DFT results

formula, space group, case, theory, remark, result
electron-attachment-induced cleavage of vapor-phase AlOCl₂ into neutral AlOCl and the atomic chlorine anion, -, -, r2SCAN-D4//ωB97X-D3(BJ), not checked against measurements, thermochemical threshold energy at 0 K -0.20 eV
bare Co(0001), -, "reaction Hf(NMe2)4 → C8H23HfN4* + H* (by C-H scission; Hf(NMe2)4 = tetrakis(dimethylamido)hafnium) at a full inhibitor layer of acetic acid (bound by AcOH → C2H3O2* + ½ H2; 6.8 per nm²), less one molecule per cell,, 1.47 nm² cell, gas at 10 Pa", transition-state theory on r2SCAN+rVV10, not checked against measurements; an unconfirmed saddle; with estimated vibrations, Arrhenius activation energy of the reaction from the adsorbed state (250 °C) 1.32 eV; log10 of the prefactor of the reaction from the adsorbed state in s⁻¹ (250 °C) 9.9; log10 of the rate constant of the reaction from the adsorbed state in s⁻¹ (250 °C) -2.8; log10 of the reaction probability per collision (250 °C) -17.1
amorphous In-Ga-Zn-O (In:Ga:Zn = 5:1:6), -, "Zn atom (bonded to 4 O; 3.31 Å from the defect) at interstitial H (charge +1; as a hydroxyl; nearest metals Zn at 2.5 Å, Zn at 2.6 Å, In at 2.7 Å, In at 3.0 Å and Zn at 3.3 Å)", r²SCAN, "not checked against measurements; a learned potential made the glass; without the cell's charged background, about 0.2 eV higher per unit of positive charge; with the core hole its sign may differ", initial-state Zn 1s binding-energy shift (relative to its element's mean in the defect-free film) -0.40 eV; initial-state Zn 1s binding-energy shift (relative to the same atom without the defect) 0.00 eV
(101) face of alpha-cristobalite SiO₂ carrying 4.9 hydroxyls per square nanometre as single silanols, -, "C atom (in a molecule with no bond to the surface; bonded to H, O and C) of intact adsorbed butanal, adsorbed at an areal density of 0.61/nm²", r2SCAN ΔSCF on r2SCAN+rVV10 geometries, "not checked against measurements; at best metastable, as a reacted form is lower", "initial-state part of the C 1s shift (relative to C bonded to H, O and C in gaseous butanal) 1.27 eV"
reaction Ru(tmm)(CO)3* → Ru(CO)3* + tmm* on Ru(0001) precovered with 7.5 NH per nm², -, "1.59 nm² cell, tmm: trimethylenemethane", rev-vdW-DF2, "this method missed its lab check on clean surfaces' barriers; the barrier may be too high, as the path starts above the reactants' lowest state; DFT didn't follow the whole path", activation barrier from the adsorbed reactant 1.67 eV; energy of the transition state relative to the gas-phase reactant -0.98 eV
Ge-I, -, "Se_Ge, at the measured lattice, charge +2, atom: Se with 4 Ge at 2.59 to 2.60 Å, part of the defect", r²SCAN, -, Bader charge of Se (ground state) -0.58 e
aqueous equilibrium [CoF3(H2O)2]⁻ + F⁻ ⇌ [CoF4]²⁻ + 2 H2O, -, -, PBE0-D3(BJ)/SMD//B3LYP-D4 with no outer waters, the same calculation in ωB97M-V/SMD missed its lab check; the method's mean absolute error on like measurements is 8.8 log units, log10 of the binding constant at 25 °C 11.3
amorphous Si₃N₄ surface with 4.3 NH₂ nm⁻² and 4.3 NH nm⁻², -, "reaction N-H* + Hf(NMe2)4 → N-Hf(NMe2)3* + HNMe2 (Hf(NMe2)4 = tetrakis(dimethylamido)hafnium) at a full inhibitor layer of pivalic acid (bound by tBuCOOH + NH2* → C5H9O2* + NH3; 3.4 per nm²), less one molecule per cell,, A = 1.16 nm² per cell", r2SCAN+rVV10, not checked against measurements; its edge-sharing tetrahedra may be unusually reactive; one patch of a glass that a learned potential made; the slab has a lower form, "transition-state energy (relative to the separated reactants) 1.74 eV; activation barrier (from the adsorbed state) 2.50 eV; shift of the transition-state energy by the inhibitor (inhibited less uninhibited surface, each at its best site) 2.65 eV; reaction energy (from the separated reactants to the adsorbed products) 1.21 eV; reaction energy (from the separated reactants to the separated products) 0.84 eV"
the Σ29 (520)[001] symmetric tilt grain boundary in fcc Rh, -, -, PBEsol + Landauer transport, the same calculation in r2SCAN missed its lab check, specific resistance 0.484 fΩ m²; mean electron reflection probability 53.1 %; Landauer conductance per area 1.098 ×10¹⁵ S/m²
AlTiN₂, I4₁/amd, "substitutional silver on the nitrogen site, atomically ordered alloy", RPBE on r2SCAN geometries, not checked against measurements, solution energy (against bulk Ag and N2) 9.56 eV
Mo_4/TiC(100) (clean surface), -, adsorbed without reacting with the surface, r2SCAN+rVV10, this method missed its lab check, energy of the heaped or upright form less the flat-lying form 3.07 eV
gaseous GeI, -, name: iodogermylidyne radical, PBE0-D3(BJ)//ωB97X-D3(BJ), "not checked against measurements; probably a little low, as the bonds to iodine come out too short", vertical electron affinity 1.34 eV; anion vertical detachment energy 1.61 eV
hexagonal GaN, -, "Rhᵢ, lowest formation energy configuration for each q", HSE06, not checked against measurements, "relaxation volume (charge -1, Fermi level at the valence band top) 21.6 Å³; relaxation volume (charge -1, Fermi level at the conduction band bottom) 15.5 Å³; slope of the formation energy with tensile biaxial strain in the (001) plane (charge -1, Fermi level at the valence band top) -429 meV/%; slope of the formation energy with tensile strain under uniaxial stress along [100] (charge -1, Fermi level at the valence band top, minimum over orientations) -179 meV/%; slope of the formation energy with tensile strain under uniaxial stress along [100] (charge -1, Fermi level at the valence band top, maximum over orientations) -80 meV/%"
gaseous TaMeCl3⁻, -, "triplet, anion of: trichloro(methyl)tantalum", B2GP-PLYP-D3(BJ)//ωB97X-D3(BJ), "the singlet is spin-contaminated, so the true gap may differ much; a ground state's spin is unsure", electronic energy of the singlet relative to the triplet 0.08 eV
rearranged bare β-Ga₂O₃(010) after HCl adsorption to a coverage of 5.1 nm⁻², -, surface area of 1.37 nm² per cell, r2SCAN+rVV10, "a rebuilt layer, which a real surface needn't reach", highest occupied level of the slab's upper half (relative to vacuum) -7.96 eV; lowest unoccupied level of the slab's upper half (relative to vacuum) -4.03 eV
"hydroxylated monoclinic ZrO2(-111), with 4.5 bridging OH per nm²", -, "O atom (in C6H17N2OZr; bonded to H and Zr, and to Zr of the surface) of the adsorbed product of the step O-Zr(NEtMe)3* + H2O → O-Zr(NEtMe)2(OH)* + HNEtMe (earlier: Zr(NEtMe)4 binds at O-H and loses NEtMe as HNEtMe), coverage 0.75 per nm²", r2SCAN ΔSCF on r2SCAN+rVV10 geometries, "its lab check passed, but had no case like this; the product may have lower forms", "core-level O 1s binding energy (from the vacuum level of the adsorbate-free surface, calibrated to one measured line) 536.53 eV; core-level O 1s binding-energy shift (relative to the substrate's own line) 1.87 eV; initial-state part of the O 1s shift (relative to the substrate's own line) 0.76 eV; final-state (screening) part of the O 1s shift (relative to the substrate's own line) 1.11 eV"
amorphous In-Ga-Zn oxide (In:Ga:Zn = 5:1:3), -, "O atom (bonded to 2 In and 2 Zn at 1.92 to 2.21 Å), defect-free, quenched sample 1", r2SCAN with semicore states, such values missed their lab check; a learned potential made the glass, quadrupole coupling C_Q of ¹⁷O 1.16 MHz
"p(2×1)-O/Mo(110) (0.5 ML, threefold hollow)", -, "surface Mo atom (bonded to O and 10 Mo, and to F of the adsorbate; 1.1 Å below the adsorbate-free surface's top heavy atom; one of 4 alike) beside reacted MoF6 (split into F4Mo (on Mo and O) and 2 × F (on Mo)), adsorbed at an areal density of 0.89/nm²", PBEsol ΔSCF on r2SCAN+rVV10 geometries, "its lab check passed, but had no case like this; other products may be lower", "core-level Mo 3d5/2 binding energy (from the Fermi level, calibrated to one measured line) 228.05 eV; core-level Mo 3d5/2 binding-energy shift (relative to the substrate's own line) 0.16 eV"
Si₄O₅N₂ glass, -, one NH3 molecule, r2SCAN+rVV10, not checked against measurements; a learned potential made the glass, "solution energy at the lowest site (from the free gas, negative if bound, median over 5 cells) -1.09 eV; solution energy at the lowest site with zero-point energy (from the free gas, negative if bound, median over 5 cells) -0.91 eV"
amorphous In-Ga-Zn-O (In:Ga:Zn = 1:3:6), -, "Ga atom (bonded to 4 O; 3.60 Å from the defect) at interstitial H (charge +1; as a hydroxyl; nearest metals Ga at 2.3 Å, Zn at 2.5 Å, In at 2.6 Å, In at 2.9 Å and Ga at 2.9 Å)", r²SCAN, such values missed their lab check; a learned potential made the glass, quadrupole coupling C_Q of ⁷¹Ga 22.3 MHz; field-gradient asymmetry η 0.23
rutile TiO₂ with 2 Ti replaced by Al and 1 oxygen vacancy in a supercell of 8 formula units, -, "lowest arrangement found, (100) film at 0% biaxial strain, space group Cm, the ideal rutile cell's axes, single domain at 0 K and fixed strain", GGA-PBEsol, the same calculation in r2SCAN+rVV10 missed its lab check; undoped rutile TiO2 comes out much too soft, "permittivity between fields of ±1 MV/cm (normal to the film) 29.1; polarization induced by 1 MV/cm (normal to the film, in the stiffer sense) 2.44 μC/cm²; energy density stored at 1 MV/cm (normal to the film, in the stiffer sense) 1.21 J/cm³"
porous organosilicate glass (SiCOH) with two methyl groups to three Si (modelled as Si27C18O45H54), -, "one CO2 molecule, at one cell's bottleneck, centred 2.25 Å from the nearest atom of the undisturbed glass, closest contact O to H 2.63 Å", r2SCAN+rVV10, "the glass is a bond-switching model; the gas only turns or shifts at the saddle; the top is approximate, as no saddle converged", length of the hop over the barrier 0.2 Å; largest net move of an atom of the glass in the hop over the barrier 0.3 Å; barrier of that single hop from its shallower side (at coarser settings) 0.01 eV; barrier of that single hop from its deeper side (at coarser settings) 0.02 eV
gas-phase dissociative electron attachment e⁻ + ZnMeEt → ZnEt⁻ + CH3, -, -, B2GP-PLYP-D3(BJ)//ωB97X-D3(BJ), not checked against measurements, thermochemical threshold energy at 0 K 2.29 eV
adsorbed CH₃CHCH on ε-TaN(101̄1) (N termination), -, -, rev-vdW-DF2, -, shortest bond from adsorbate C to surface Ta 2.18 Å; shortest bond from adsorbate H to surface Ta 2.06 Å; longest C-H bond length within the adsorbate 1.15 Å; longest C-C bond length within the adsorbate 1.53 Å